crystal  space group  system  theory  remark  valence band maximum below the vacuum level [eV]
Pb2O3 (lead sesquioxide)  #14  (001) surface, 7.2 Å film  HISS  -  6.47
C2N2H5Cl  #36  freestanding sheet, 3 layers  vdW-DF-cx  doubtful  7.40